formula  symmetry  system  theory  remark  result
BNi2  I4/mcm  Al dopant on a B site, with 12.5% aluminum  HISS  -  density of states within about 0.4 eV of the Fermi level 0.344 states/eV per atom
Sc2Ru3Co  R-3m  -  BEEF-vdW  -  density of states within about 0.4 eV of the Fermi level 1.060 states/eV per atom; spin polarisation near the Fermi level -18.50 %; largest spin moment on one atom 0.836 μB
AlMoNi6  P4/mmm  -  r2SCAN  -  density of states within about 0.4 eV of the Fermi level 0.775 states/eV per atom
CaCuBi2  P4/nmm  -  r2SCAN  doubtful  density of states within about 0.4 eV of the Fermi level 0.422 states/eV per atom
Al3V2  C2/m  neutral vacant Al site (14-fold site), calculated in a cell of 30 atoms  HISS  -  density of states within about 0.4 eV of the Fermi level 0.317 states/eV per atom
L12 Al3Ti  Pm-3m  Ni dopant on an Al site, 1 out of 24  PBEsol  -  density of states within about 0.4 eV of the Fermi level 0.498 states/eV per atom
TaMnNiRh5  Pmmm  -  r2SCAN+rVV10  -  density of states within about 0.4 eV of the Fermi level 0.879 states/eV per atom; spin polarisation near the Fermi level 14.51 %; largest spin moment on one atom 3.865 μB
BW2  I4/mcm  Ge dopant on a W site, 1 out of 16  AM05  -  density of states within about 0.4 eV of the Fermi level 0.498 states/eV per atom